First-principles data

## Ag3Cd (#187)
MS-PBEl results
enthalpy of formation: -0.01 eV atom⁻¹

## cubic BaNbO3
rSCAN results
remark: doubtful: it includes the strain energy of another functional's geometry
enthalpy of formation: -3.08 eV atom⁻¹